La3Ge2Cl in Immm by r2SCAN, harmonic → germanium mean force constant ⟨F⟩ calculated with r2SCAN 82 N/m